According to r2SCAN+rVV10 with HSE06 band edges, an Ag₂ZnSnS₄ (001)/KNbO₃ (100) stack has a valence band offset ΔE_v (positive if lower in KNbO₃) of 2.08 eV and a conduction band offset ΔE_c (positive if lower in KNbO₃) of 0.11 eV.
At the r2SCAN+rVV10 level, I-42d ZnSnP2(110) on F-43m AlAs(110) (remark: not checked against measurements) shows a valence band offset ΔE_v (positive if lower in AlAs) of 0.24 eV and a conduction band offset ΔE_c (positive if lower in AlAs) of -0.14 eV.
According to r2SCAN+rVV10, NbRu (111) deposited on CaZn₂As₂ (10-11) has a smallest cross-interface atomic separation of 2.58 Å and a dipole potential step across the interface of 0.91 eV.
According to HSE06 with spin–orbit coupling, an InAlP (In content 75%)/In₀.₅₆₂₅Ga₀.₄₃₇₅As₀.₁₂₅P₀.₈₇₅ heterostructure, (001) orientation, at the in-plane lattice constant of In₀.₇₅Al₀.₂₅P has a conduction band offset ΔE_c (positive if lower in In₀.₇₅Al₀.₂₅P) of -0.187 eV, a valence band offset ΔE_v (positive if lower in In₀.₅₆₂₅Ga₀.₄₃₇₅As₀.₁₂₅P₀.₈₇₅) of -0.262 eV, a theoretical bandgap of In₀.₇₅Al₀.₂₅P of 1.963 eV and a theoretical bandgap of In₀.₅₆₂₅Ga₀.₄₃₇₅As₀.₁₂₅P₀.₈₇₅ of 1.514 eV.
At the r2SCAN+rVV10 with HSE06 band edges level, monolayer arsenene on Mo(111) (remark: the sheet didn't stay whole; this method failed a lab check: a barrier's change between two contacts, against spectra) shows an electron injection barrier of 1.136 eV and a hole injection barrier of 0.969 eV.
At the r2SCAN+rVV10 with HSE06 band edges level, TaN (11-20) (P-62m) on a PtO₂ (110) substrate (remark: this method failed a lab check: a barrier's change between two metals on one substrate) shows an electron injection barrier of 0.86 eV and a hole injection barrier of 1.25 eV.
According to r2SCAN with hybrid band edges, the a-ScO₁.₂₉N₀.₁₄/4H-SiC insulator-semiconductor interface (remark: a learned potential made the glass) has a hole injection barrier of 1.496 eV.
At the r2SCAN+rVV10 with HSE06 band edges level, a WS₂ (0001)/InGaP₂ (112) [zincblende (110)] stack shows a valence band offset ΔE_v (positive if lower in InGaP₂) of -0.03 eV and a conduction band offset ΔE_c (positive if lower in InGaP₂) of -0.31 eV.
At the r2SCAN+rVV10 level, Ir₃Si (001) deposited on hexagonal C (0001) shows a work of separation of 0.58 J/m2, a smallest cross-interface atomic separation of 3.32 Å and a contact potential of 1.12 eV.
According to r2SCAN+rVV10, a Pd (111)/YTaO₄ (−111) stack has an interfacial distance of 1.99 Å.
At the r2SCAN+rVV10 level, SrTiN₂ (001) deposited on AlInAs₂ (001) [zincblende (100)] shows a work of separation of 0.81 J/m2, a smallest cross-interface atomic separation of 2.12 Å and a dipole potential step across the interface of -1.65 eV.
According to r2SCAN, ScSb deposited on ZnO (0001) has a specific interface energy γ_i of -2.93 J/m2.
According to r2SCAN+rVV10 with HSE06 band edges, a hexagonal Si₃N₄ (10-10)/MgSe (100) stack has a valence band offset ΔE_v (positive if lower in MgSe) of -0.80 eV and a conduction band offset ΔE_c (positive if lower in MgSe) of 2.45 eV.
At the r2SCAN+rVV10 with HSE06 band edges level, a CaTa₄O₁₁ (10-12)/hexagonal GaN (10-10) stack shows a valence band offset ΔE_v (positive if lower in GaN) of -1.31 eV and a conduction band offset ΔE_c (positive if lower in GaN) of 0.45 eV.
At the r2SCAN with HSE06 band edges level, Fe on c-BN(001) (remark: this method failed its lab check) shows an electron injection barrier of 4.14 eV and a hole injection barrier of 1.64 eV.
According to r2SCAN+rVV10, Ti₂AlN (10-10) deposited on AlSb (110) (remark: this method failed a lab check: work of separation) has a work of separation of 1.06 J/m2.